Simulation summary

With DFT-HSE06, we obtain for the Ni<sub>Al</sub> defect in w-AlN (charge -2, spin 1/2, about Cs symmetry, nucleus: Al with 4 N at 1.82 to 1.93 Å, 3.05 Å from the atom with the most spin) a ²⁷Al C<sub>Q</sub> of -7.60 MHz, a η<sub>Q</sub> of 0.65 and a net spin within the atom's Voronoi cell of 0.001 electrons.
With optB88-vdW//rev-vdW-DF2, we obtain for the reaction Si2Cl6* → 2 SiCl3* on Co/Si-terminated CoSi(100) precovered with 1.3 iPr-amd per nm² (1.56 nm² cell, iPr-amd: N,N'-diisopropylacetamidinate) (remark: the same calculation in rev-vdW-DF2 missed its lab check on clean surfaces' barriers; only an estimate, as no saddle converged) a reaction barrier measured from the adsorbed reactant of 0.62 eV and a transition-state energy relative to the gas-phase reactant of -0.93 eV.
With HISS + one-dimensional multiphonon theory with HSE06 coupling, we obtain for Mg on Zn's site next to a vacancy of O in wurtzite ZnO in P63mc (net spin 1 μB at charge +1 and 0 μB at charge 0) (remark: one charge is never the lowest (negative U); the pair isn't bound at some charges; from an extrapolated curve; near or past the s-wave limit, so it only shows fast capture; such values missed their lab check badly, and real capture can be far faster) an electron capture cross-section σ<sub>n</sub> at 300 K via direct multiphonon emission, defect charge q = +1 before capture of 4.2e-12 cm².
Calculations on the Ta<sub>W</sub> defect in W<sub>2</sub>C in P-31m (element-rich limits at μ<sub>i</sub> = μ<sub>i</sub>(pure element) or where a vacancy formation energy reaches zero, other compounds neglected) with optB86b-vdW on r2SCAN geometries (remark: not checked against measurements) yield a dissolution energy of Ta from bulk Ta (W-rich) of -1.06 eV and a dissolution energy of Ta from bulk Ta (C-rich) of -1.14 eV.
Calculations on the As-H pair (As on Si's site and interstitial H) in NiSi in Pnma (MnP-type, 96 sites, 3.39 Å separation, no host atom shared as a neighbour, H surrounded by 3 Ni and 2 Si) with DFT-r2SCAN yield a nearest H–Ni separation of 1.67 Å.
With DD-PBE0, we obtain for V_O containing one H in amorphous In_3Al_1Zn_2O_x (remark: a learned potential made the glass; not checked against measurements; leaves out levels buried in the valence band; some of its traps are shallow in r2SCAN, and may ionise in a larger cell) a σ(occupied KS defect level) over sites, q = -1 of 0.27 eV.
With TASK, we obtain for C_i near SiO<sub>2</sub> on polar-face 4H-SiC (model 3) (distance 0.6 Å into a-SiO<sub>2</sub> from interface 2 with C-face 4H-SiC (000-1), bonding: 1 C + 1 O (q = +2), 1 C + 1 H + 1 O + 1 Si (q = -2)) (remark: one site in one model; includes a wider rearrangement of the stack; the same calculation in HSE06 missed its lab check) a U_eff (q = +1) of -0.69 eV.
With rev-vdW-DF2, we obtain for the band of the bend of OH bonded to Ga (the lower in wavenumber of 2 such; one mode per cell) at the reacting site before the step O-H* + TiCl4 → O-TiCl3* + HCl on amorphous InGaZnO4 with 6.9 OH per nm² (1.2 nm² cell) (remark: not checked against measurements; one small patch, and a learned potential made the glass) an I<sub>IR</sub> per cell (E ⊥ surface) of 6.9 km/mol.